Calculated properties

| compound | space group | case | theory | remark | result |
|---|---|---|---|---|---|
| D022 vanadium trialuminide | - | +1.5% uniaxial strain parallel to [110] | PBEsol | - | mean Fermi velocity 2.103 10⁵ m/s; energy relative to the unstrained cell 2.914 meV/atom; uniaxial stress, positive in tension 4.216 GPa |
| B19 MoIr | - | - | PBEsol | - | mean Fermi velocity 5.751 10⁵ m/s; shear modulus (Hill average) 193.8 GPa; Young's modulus (Hill average) 489.1 GPa; Poisson's ratio (Hill average) 0.262; longitudinal speed of sound in a polycrystal 6.041 km/s; transverse speed of sound in a polycrystal 3.432 km/s |
| L12 TiPd3 | Pm-3m | - | LAK | - | mean Fermi velocity 2.463 10⁵ m/s |
| NaCl-type zinc monoselenide | - | - | PW91 | - | mean Fermi velocity 4.827 10⁵ m/s; energy relative to the zinc blende structure 310.1 meV/atom |
| TaGe | P63/mmc | - | r2SCAN | doubtful | mean Fermi velocity 3.855 10⁵ m/s |
| Cu3Au-type PdCu3 | - | (001) plane strained biaxially by +1.6% | PBEsol | doubtful | mean Fermi velocity 7.016 10⁵ m/s |
| LaPb3 | Pm-3m | - | LDA | doubtful | mean Fermi velocity 5.100 10⁵ m/s |
| B2 PdCu | Pm-3m | - | LDA | - | mean Fermi velocity 3.710 10⁵ m/s |
| B2 TiOs | Pm-3m | on the lattice of TiMo | PBEsol | doubtful | mean Fermi velocity 6.042 10⁵ m/s |
| AuCu3-type YIn3 | - | P = 4 GPa | PBE | doubtful | mean Fermi velocity 7.135 10⁵ m/s |
| BiIn2 | Fm-3m | constrained to the AuIn2 lattice | PBEsol | - | mean Fermi velocity 7.944 10⁵ m/s |
| TiRuAgCu | I-4m2 | - | PBE | - | mean Fermi velocity 2.986 10⁵ m/s |
| B2 WMo | Pm-3m | - | optB88-vdW | doubtful | mean Fermi velocity 5.912 10⁵ m/s |
| barium monosilicide (BaSi) | Cmcm | constrained to the SrSi lattice | PBE+D3(BJ) | - | mean Fermi velocity 2.929 10⁵ m/s |
| rocksalt indium monophosphide | - | - | PBEsol | doubtful | mean Fermi velocity 7.485 10⁵ m/s |
| RuCu2Al | P-3m1 | constrained to the AgCu2Al lattice | RPBE | doubtful | mean Fermi velocity 2.810 10⁵ m/s |